DFT results

Q: What does r2SCAN+rVV10 give for SbSrY (space group I4/mmm)?
A: The enthalpy of formation is -1.02 eV/atom.

Q: What does r2SCAN give for Hg4Mg3Pb (space group Im-3m)?
A: The ρ is 9.84 g/cm³, the cohesion energy is 1.30 eV/atom and the density of states at the Fermi level is 0.451 per eV per atom.

Q: What does phonons alone in r2SCAN, at 300 K give for BrNi2Po2 (space group R-3m)?
A: The electron MFP at room temperature from r²SCAN is 7.9 nm.

Q: What does r2SCAN+rVV10 give for GePdS (space group Pca21)?
A: The net magnetic moment μ is 0.00 μ_B/atom.

Task: estimate the r2SCAN+U, quasi-harmonic to first order result for AlCoO6Sm2 (space group R-3).
Answer: αV/3 (300 K, r2SCAN+U) 8.4 ×10⁻⁶ K⁻¹, linear expansion coefficient α averaged over 300–1000 K using r2SCAN with a Hubbard U correction 10.0 ×10⁻⁶ K⁻¹, Grüneisen γ (r²SCAN+U, 300 K) 1.77 and r2SCAN+U thermal pressure coefficient at room temperature 5.24 MPa/K

Task: estimate the r2SCAN result for CuInSe4Zn2 (space group I-4).
Answer: enthalpy of formation -0.70 eV/atom

Q: What does r2SCAN give for Ca13Mg8O42Te7 (space group R3)?
A: The piezoelectric d coefficient for hydrostatic loading is 7.0 pC/N, the algebraically smallest principal piezoelectric strain constant under a polar-axis field is -3.4 pC/N, the highest piezoelectric charge constant in shear is 13.9 pC/N and the max. thickness-shear k² is 4.1 %.

Task: estimate the r2SCAN result for Li5MgSn2 (space group I-42d).
Answer: optical transmission window width above the lowest-energy plasmon 0.69 eV, energy width of the hyperbolic regime 0.00 eV, chroma 21, L* value 68, redness (a*) -4 and CIELAB b* -20

Q: What does r2SCAN+rVV10 give for AcCrS3 (space group Imma)?
A: The electron DOS mass is 0.66 m_0, the m*e along the lightest axis is 0.36 m_0, the m*e along the heaviest axis is 0.84 m_0, the vertical energy gap from the conduction band edge to the next band up is 0.35 eV, the hole density-of-states effective mass is 0.64 m_0 and the hole effective mass in the lightest direction is 0.24 m_0.

Q: What does evGW0 give for Ba2IrNbO6 (space group Fm-3m)?
A: The computed energy band gap is 2.91 eV.

Q: What does PBEsol give for Sc2Sn7 (space group I-4m2) (wavelength: 633, thickness: 10)?
A: The average 400–700 nm optical absorption per particle volume for a small spherical nanoparticle in water is 12.1 μm² per μm³, the average 700–1350 nm optical absorption per particle volume for a small spherical nanoparticle in water is 2.4 μm² per μm³ and the average interband ε2 from 800 to 2500 nm is 73.6.

Q: What does r2SCAN+rVV10 give for anatase-type O2Zr?
A: The enthalpy of formation is -3.73 eV/atom.
In the lab, O2Zr (baddeleyite, P21/c) shows a formation enthalpy of -1100.6 kJ/mol (298 K).

Task: estimate the PBEsol, harmonic result for BBeIr2Th (space group I4mm) (element: Ir).
Answer: one-dimensional root mean square displacement of iridium atoms at 298 K (PBEsol) 0.055 Å

Task: estimate the anisotropic Eliashberg theory in PBEsol result for Li2PdH3 (space group Immm).
Answer: critical temperature within the anisotropic Migdal–Eliashberg formalism 14.3 K

Q: What does r2SCAN give for InRbS6Si2 (space group I4/mcm)?
A: The net magnetic moment μ is 0.00 μ_B/atom.

Q: What does r2SCAN+D4 give for AgPS3 (space group C2/m)?
A: The ρ is 3.69 g/cm³ and the formation energy ΔEcp relative to the most competing phases is 1 meV atom⁻¹.